When a Si vacancy near the interface of HfO2/SiO2 on Si(110) (2.7 Å into the Si from interface 4, the lower (110) face of Si against SiO2, at a site bonded to 4 Si) is calculated with HISS (remark: one site in one model; a nearby site is lower; a lower state of another sort isn't counted; the same calculation in HSE06 missed its lab check), the effective correlation energy U for defect charge q = -1 is 0.57 eV.
We ran PBEsol ΔSCF on HSE06 geometries on an O atom (bonded to 3 Al at 1.76 to 1.84 Å; 2.2 Å from the defect's centre; 2.8 Å into the amorphous Al2O3 from the interface) at an O vacancy (charge +2; 4.4 Å into the amorphous Al2O3 from the interface) in a stack of a-Al2O3 on (-201)-oriented β-Ga2O3 (remark: atoms' shifts narrowly missed their lab check; one small model of the interface; the glass has partly ordered; includes this model's interface dipole) and found that its ΔEB(O 1s) relative to the mean line in defect-free β-Ga2O3 is 2.48 eV, its initial-state part of the O 1s shift (relative to the mean line inside the β-Ga2O3 without the defect) is 1.45 eV and its final-state (screening) part of the O 1s shift (relative to the mean line inside the β-Ga2O3 without the defect) is 1.03 eV.
We ran r²SCAN+rVV10 on a C atom (in C2H5Zn; bonded to 3 H and C) of the adsorbed product of the step ZnEt2 → ZnEt* + Et* on clean Ni(111) (adsorbed at an areal density of 1.20/nm²) (remark: the product may have lower forms) and found that its distance from C to its nearest bonded H neighbour is 1.09 angstrom, its distance from C to its farthest bonded H neighbor is 1.10 angstrom, its interatomic distance between bonded C atoms is 1.53 angstrom and its vertical offset Δz from the highest non-H atom of the pre-adsorption surface is 4.0 angstrom.
When a surface Zn atom (bonded to 2 F and O, and to N of the adsorbate; 0.2 Å below the adsorbate-free surface's top heavy atom) beside intact adsorbed aniline on fluorinated wurtzite ZnO(10-10) with 11.9 F per nm² (adsorbed at an areal density of 0.75/nm²) is calculated with r²SCAN+rVV10 (remark: the surface is metastable, as it has a lower form; a bond of the surface opens), the distance from Zn to its nearest bonded F neighbour is 1.92 angstrom, the distance from Zn to its farthest bonded F neighbor is 1.96 angstrom, the d_Zn-O is 1.94 angstrom and the interatomic distance of the Zn-N bond (substrate to adsorbate) is 2.03 angstrom.
When gas-phase ligand exchange between GeH2Cl2 and BH3 to form GeH3Cl and BH2Cl is calculated with PBE0-D3(BJ)//ωB97X-D3(BJ) (remark: not checked against measurements), the activation enthalpy at 298 K relative to the separated reactants on the singlet surface is 15.2 kJ mol⁻¹.
We ran LC-ωPBE-D3(BJ)/SMD//B3LYP-D4 on aqueous-phase HF2⁻ attack cleaving the Ti–N linkage of the Ti(OH)3-NHTi(OH)3 cluster representing an oxidized titanium nitride surface (3 added explicit waters, c(etchant) = 1 mol/L, via initial addition of the new group to the metal) (remark: this method missed its lab check; the change with temperature is unreliable; the metal has fewer neighbors than in many solids, so may react far more easily than its film; the metal may hold too few waters; ωB97M-V's barriers on metals are below measured ones; forms with a further bridge, which can be much lower, were left out) and found that its log10 k (Eyring, per bond, k in s⁻¹, 80 °C, 1 M etchant) is 9.5.
We ran transition-state theory on RPBE//r²SCAN+rVV10 on the etch step (*NH)SiF3 + H2O(g) → *NH2 + SiF3(OH)(g) (H2O breaking the last Si-N back bond) on hydroxylated α-cristobalite SiO2(101) (4.9 OH/nm², single silanols) (1.63 nm² supercell) (remark: r2SCAN+rVV10 missed its lab check on barriers; the reference surface relaxed to a lower form) and found that its log10 reaction rate (s⁻¹ per free site, from gas, 1 Torr, 25 °C) is -14.9, its log10 reaction rate (s⁻¹ per free site, from gas, 1 Torr, 250 °C) is -7.8 and its log10 reaction rate (s⁻¹ per free site, from gas, 1 Torr, 600 °C) is -4.0.
We ran LAK on r²SCAN geometries on a Zn atom (bonded to 4 O; 3.64 Å from the defect) at interstitial H (charge -1; as H on metal; nearest metals Zn at 1.6 Å, Zn at 1.7 Å, Ga at 2.8 Å, Ga at 3.3 Å and Zn at 3.4 Å) in a-GaZnO (Ga:Zn = 1:1) (remark: such values missed their lab check; a learned potential made the glass; usually not the lowest form at this charge; includes a lasting rearrangement of the glass) and found that its zinc-67 quadrupolar coupling C_Q is 20.6 MHz.
When SiFI3 adsorbate on Mo5Si3(110), Si-terminated is calculated with detailed balance with unit sticking on r²SCAN+rVV10//rev-vdW-DF2 (remark: the same calculation in rev-vdW-DF2 missed its lab check on binding energies), the log10 of the desorption rate constant in s⁻¹ at 200 °C is 9.6, the log10 of the desorption rate constant in s⁻¹ at 300 °C is 10.8 and the log10 of the desorption rate constant in s⁻¹ at 400 °C is 11.6.
When an O atom (bonded to 1 In and 3 Zn; 2.73 Å from the defect) at an O vacancy with one H 2.2 Å away (charge -1; as H on metal; the missing O was bonded to 1 In and 3 Zn; the metals nearest to the vacant site are Zn at 1.6 Å, In at 1.9 Å, Zn at 2.1 Å, Zn at 2.2 Å and Zn at 3.2 Å) in a-InZnO (In:Zn = 1:3) is calculated with r²SCAN (remark: such values missed their lab check; a learned potential made the glass; the structure isn't a minimum in HSE06; it may ionize in a larger cell; metals trap two of the electrons, and in HSE06 such forms are almost never as stable as charge +1), the C_Q(¹⁷O) is 2.08 MHz and the asymmetry parameter η of the electric field gradient tensor is 0.65.
We ran r²SCAN on C on Si's site with added H near the interface of nitrided SiO2 on 4H-SiC(11-20) (2.3 Å into the 4H-SiC from interface 1) (remark: one site in one model; the passivant doesn't stay bonded at the defect; this method missed its lab check) and found that its bond length N-H (q = +1) is 1.013 angstrom, its ν̃_harm(N-H), charge state +1 is 3539 cm⁻¹, its anharmonic N-H stretch wavenumber, charge state +1 is 3394 cm⁻¹, its harmonic N-D stretch wavenumber at charge state +1 is 2586 cm⁻¹ and its anharmonic N-D stretching frequency, charge state +1 is 2508 cm⁻¹.
We ran r²SCAN on cubic diamond (Fd-3m) with 3.12% substitution of C by Sb (dopant density 5.5×10²¹ cm⁻³) (regularly spaced neutral dopants, constrained to the pristine r2SCAN cell, no SO coupling) (remark: the same calculation in HSE06 missed its lab check; the Fermi level is uncertain) and found that its Fermi level relative to the valence band maximum is 4.333 eV.
We ran optB88-vdW//rev-vdW-DF2 on the reaction of adsorbed Rh(hfac) with adsorbed H giving adsorbed Rh and adsorbed Hhfac on Rh(100) (Hhfac: hexafluoroacetylacetone (enol), hfac: hexafluoroacetylacetonate) (remark: the same calculation in rev-vdW-DF2 missed its lab check; a bond is so stretched that an adsorbate may be little more than its pieces) and found that its transition-state energy relative to the separately adsorbed reactants is 1.18 eV.
When an O atom (bonded to 3 In; 1.79 Å from the defect) at interstitial H (charge +1; as a hydroxyl; nearest metals In at 2.6 Å, In at 2.7 Å, In at 2.8 Å, In at 2.9 Å and In at 3.1 Å) in amorphous In-Zn oxide (In:Zn = 5:1) is calculated with LAK on r²SCAN geometries (remark: such values missed their lab check; a learned potential made the glass), the C_Q(¹⁷O) is 3.35 MHz.
When the ligand transfer O* + MoF6 → O-MoF5* + F*, which hands F to a top Ti atom (originally bonded to 5 O) on bare anatase TiO2(101) (surface unit cell of 1.55 nm²) is calculated with transition-state theory on r²SCAN+rVV10 (remark: not checked against measurements; a barrierless path may exist; a lower path may exist), the log10 of the rate per empty site in s⁻¹ for gas-phase reactant at 1 Torr crossing the barrier at 150 °C is 4.2, the log10 of the rate per empty site in s⁻¹ for gas-phase reactant at 1 Torr crossing the barrier at 250 °C is 3.6, the log10 of the rate per empty site in s⁻¹ for gas-phase reactant at 1 Torr crossing the barrier at 350 °C is 3.3, the log10 of the unimolecular rate constant in s⁻¹ at 150 °C, adsorbed state to transition state is 8.8, the log10 of the unimolecular rate constant in s⁻¹ at 250 °C, adsorbed state to transition state is 9.4 and the log10 of the unimolecular rate constant in s⁻¹ at 350 °C, adsorbed state to transition state is 9.8.
We ran HSE06 on Mg on Al's site next to Si on Al's site in theta-Al2O3 (space group C2/m) (charge -1, spin 1/2, on the Al site with 4 O at a mean 1.77 Å and the Al site with 6 O at a mean 1.93 Å, about C1 symmetry, nucleus: O with 1 Si at 1.77 Å and 3 Al at 1.96 to 2.03 Å, 1.77 Å from the atom with the most spin) (remark: this charge is never the stable one) and found that its PAW-sphere p spin population of the atom is 0.043 electrons.